First-principles data

- neutral Os atom interacting with a neutral Ir atom in vacuum, lowest electronic state found, head-on collision, by centre-of-mass energy: scalar-relativistic LDA (remark: not checked against measurements) closest-approach distance at 300 eV 0.997 Å, closest-approach distance at 1000 eV 0.770 Å, closest-approach distance at 3000 eV 0.585 Å
- an antiparallel bilayer of GaSe-type AlSe in AbbA BaaB stacking, sites lettered from the bottom, anions in capitals: optB86b-vdW (remark: not checked against measurements) energy of the valence band top measured from the vacuum level above -5.765 eV, conduction band minimum relative to the top vacuum level -4.119 eV
- InP, Be_In center, charge -1, Td symmetry: RPBE at r2SCAN's lattice average distance between the defect Be and its 4 neighbouring P atoms in a supercell of 64 lattice sites sampled at a single k-point 2.246 Å
- elementary step SiIOCH(CH₃)₂* → CH₃CH(CH₃)O* + SiI* on Ti₅Si₃(0001) with mixed Si/Ti termination: optB88-vdW//rev-vdW-DF2 (remark: the same calculation in rev-vdW-DF2 missed its lab check; the program warned about an electronic state; the barrier may be too low, as DFT didn't follow the whole path) barrier height from the adsorbed reactant to the transition state 0.53 eV
- α-quartz SiO2(0001) with 9.7 geminal silanols per nm², Cl atom (in Cl5Si2; bonded to Si; one of 5 alike) of the adsorbed product of the step O-H* + Si2Cl6 → O-Si(SiCl3)Cl2* + HCl (SiCl3 = trichlorosilyl), coverage 0.70 per nm²: r2SCAN+rVV10 (remark: the product may have lower forms) bonded Cl–Si distance 2.03 Å, Δz above the uppermost heavy atom of the adsorbate-free surface 5.0 Å
- clean (111)-oriented Cu₂O surface, Ru atom (bonded to 10 C) of intact adsorbed Ru(EtCp)2, coverage 0.81 per nm²: r2SCAN on r2SCAN+rVV10 geometries (remark: another termination may be more stable; the surface is metastable, as it has a lower form) initial-state Bader charge of Ru (no core hole) 0.60 e
- CH₃OH(ads) → CH₃(ads) + OH(ads) on Rh(211) at an acac precoverage of 1.7 nm⁻², 1.78 nm² cell, acac: acetylacetonate: harmonic transition-state theory on rev-vdW-DF2 (remark: this method missed its lab check on clean surfaces' barriers) log10(k1/s⁻¹), forward step, T = 200 °C -3.4, log10(k1/s⁻¹), forward step, T = 300 °C -0.5, log10(k1/s⁻¹), forward step, T = 400 °C 1.5, common logarithm of the rate constant of the back reaction in s⁻¹ per site, at 300 °C and unit coverages -7.0, log₁₀ of the reaction probability per gas-surface collision at 300 °C, without blocking by the layer -8.3
- Ag atom inserted into amorphous GeSe₂, charge +1, Fermi level at mid-gap, mean over cells' lowest sites: r2SCAN+rVV10 on r2SCAN geometries (remark: not checked against measurements; a learned potential made the glass; the guest binds to a flaw of the glass in some cells; the glass settled further in some cells) E_sol vs. bulk Ag 0.18 eV, insertion energy relative to an isolated Ag atom -2.99 eV
- gas-phase silylation Mo((CH3)3CN)2Cl2 + Si2H6 → Mo((CH3)3CN)2(SiH3)Cl + SiH3Cl: transition-state theory with Eckart tunneling on ωB97M-V//ωB97X-D3(BJ) (remark: not checked against measurements) log₁₀ of the rate coefficient in cm³ molecule⁻¹ s⁻¹ at 100 °C in the high-pressure limit -32.7, log₁₀ of the rate coefficient in cm³ molecule⁻¹ s⁻¹ at 200 °C in the high-pressure limit -29.2, log₁₀ of the rate coefficient in cm³ molecule⁻¹ s⁻¹ at 300 °C in the high-pressure limit -26.8, log₁₀ of the rate coefficient in cm³ molecule⁻¹ s⁻¹ at 400 °C in the high-pressure limit -25.1
- 2H-MoSe₂, K_Mo center: HSE (remark: not converged with the cell's size; a less sure level; a charge may not be stable) E(+/0) - E_VBM 0.05 eV, E_CBM - E(+/0) 1.37 eV
- O vacancy near the interface of SiO₂ on strain-relaxed Si₀.₅Ge₀.₅(001), 0.0 Å into the amorphous SiO2 from interface 1, at a site bonded to 2 Si: HSE (remark: one site in one model; one charge is only metastable; this method missed its lab check; includes rebonding) ET,vert(-1→0) − EV(Si₀.₅Ge₀.₅) 0.25 eV, structural relaxation energy after vertical charging, q = -1 to q = 0 3.13 eV, configuration coordinate displacement ΔQ for the 0/-1 transition 9.9 amu^½ Å
- Si0.5Ge0.5(100)-(2×1), with one H on each dimer atom, etch step (*Ge)(*Si)(*SiH)GeH + F2(g) → (*Si)(*SiH)GeHF + *GeF (F2 breaking the Ge-Ge back bond), at the Ge that starts bonded to H at 1.54, Si at 2.40, Si at 2.46 and Ge at 2.44 Å, whose 2.44 Å bond breaks, 1.22 nm² cell: HSE06-D3(BJ)//r2SCAN+rVV10 (remark: not checked against measurements; one random arrangement of the alloy) reaction energy from separated reactants to product -5.18 eV
- zb-GaN:Zn,Sn with Zn on 12.5% and Sn on 12.5% of cation sites, stress-free, one quasi-random Ga36Zn6Sn6N48 cell: r2SCAN+rVV10 (remark: not checked against measurements) relative energy (wurtzite phase = 0) -12.1 meV per formula unit
- rutile SnO₂, clean (110) surface, ordered monolayer of the thiol C11H24S (R-SH → RS* + H*, R = undecyl, H* on a surface anion), 2.33 molecules per nm², 1 per cell: rev-vdW-DF2 (remark: this kind of calculation missed its lab check; sensitive to the slab's thickness; such changes were mostly too negative) work function shift ΔΦ on coating (vacuum-level step, excluding band bending) -1.16 eV
- MgO, Auᵢ center, in the lowest form on its migration path: r²SCAN (remark: a rival form or path lies close; not checked against measurements) minimum principal component of the elastic dipole tensor, charge state -1, Fermi level at the valence band maximum (positive for expansion) 35.0 eV, elastic dipole tensor, middle principal component, q = -1, EF at VBM, positive if the defect expands the lattice 51.2 eV, maximum eigenvalue of the elastic dipole tensor Pij for q = -1 and EF = E_VBM (positive = expansive) 55.6 eV
- the reaction CH3* → CH2* + H* on Si-terminated tetragonal MoSi2(112) precovered with 6.5 CH3 per nm², 1.24 nm² cell: optB88-vdW//rev-vdW-DF2 (remark: the same calculation in rev-vdW-DF2 missed its lab check on clean surfaces' barriers; the layer has a lower arrangement that the search missed; the surface itself rearranges; the layer rearranges into a higher form than its reference, and a lower one may exist; may include a further rebuilding of the surface) TS energy shift, covered minus clean surface, gas-referenced 0.35 eV
- a-InGaZnO (In:Ga:Zn = 10:1:1), In atom (neighbours O at 2.05, 2.09, 2.14, 2.18, 2.23 and 2.26 Å; nearest metal In at 3.06 Å; 2.78 Å from the defect) at interstitial H (charge +1; as a hydroxyl; nearest metals Zn at 2.5 Å, In at 2.7 Å, In at 2.8 Å, In at 2.8 Å and In at 3.4 Å): HSE06 on r2SCAN geometries (remark: such values missed their lab check, which had only other elements; a learned potential made the glass) ¹¹⁵In nuclear quadrupole coupling constant (C_Q) 234 MHz, asymmetry ηQ of the quadrupole coupling tensor 0.46
- reaction Co(CF₃)(CO)₃(g) → Co(CF₃)(CO)₂(g) + CO(g): PBE0-D3(BJ)//ωB97X-D3(BJ) (remark: not checked against measurements; a ground state's spin is unsure) bond strength (BDE, 0 K) 1.06 eV
- an O vacancy with added N near the interface of amorphous HfO2 on amorphous In3GaZn2O8, 0.5 Å into the amorphous In3GaZn2O8 from interface 1: HSE (remark: one site in one model; a metastable level; the glass itself may hold the carrier; the passivant doesn't stay bonded at the defect; includes a wider rearrangement of the stack; its depth differs with its charge; this method missed its lab check) ε(+5/+4) − E_VBM, a-In₃GaZn₂O₈ 2.03 eV
- polar orthorhombic (Pca21) Hf₀.₅Zr₀.₅O₂ with Ge on 3.12% of the cation sites and Ce on 3.12% of the cation sites, stress-free, one quasi-random Hf15Zr15GeCeO64 cell: r2SCAN+rVV10 cell volume per cation 33.67 Å3, mean polar off-site displacement of the anion sublattice from fluorite 0.265 Å
- AsGa, Znᵢ center, charge +1, 1 unpaired electron: HSE06 (partly with r2SCAN force constants) + T-matrix (remark: not checked against measurements; the defect's scattering is probably a little low; a charged defect's resonance can depend on the cell's size; leaves out scattering by the defect's spin or reorientation; from a small supercell, whose images affect the defect strongly) first (lowest) phonon-scattering resonance frequency, from phase shifts, whether sharp or broad 3.7 THz
- a-GaZnO (Ga:Zn = 1:2), Zn atom (bonded to 4 O at 1.90 to 2.00 Å), defect-free, quenched sample 7: r²SCAN (remark: such values missed their lab check; a learned potential made the glass) C_Q (e²qQ/h) of ⁶⁷Zn 14.6 MHz, asymmetry ηQ of the quadrupole coupling tensor 0.21
- amorphous SiOCN with 11% H and one added Y atom, charge +1, Fermi level at mid-gap, mean over cells' lowest sites: r²SCAN (remark: not checked against measurements; the glass is a bond-switching model) E_sol vs. bulk Y -1.35 eV, insertion energy relative to an isolated Y atom -5.46 eV
- Al4Sb3As (P-43m), H on Sb's site, an ordered alloy: r2SCAN+rVV10 QTAIM charge of the H atom with the defect in the +2 charge state -0.81 e, QTAIM charge of the H atom with the defect in the 0 charge state -0.83 e, QTAIM charge of the H atom with the defect in the -1 charge state -0.87 e, QTAIM charge of the H atom with the defect in the -2 charge state -0.88 e